Computed values

| Compound | Space group | Case | Functional | Surface energy [J/m2] |
|---|---|---|---|---|
| GaLaPd2(11-20) surface | R-3m, No. 166 | film thickness 8.8 Å | r2SCAN+SOC | 1.19 |